Simulation summary

## orthorhombic Ba-La compound Ba3La (Pmm2, #25)
GGA-PBEsol results
ΔH_f: 0.2 eV per atom

## TaCu3 (Pm-3m)
HSE results
ΔH_f: 0.5 eV per atom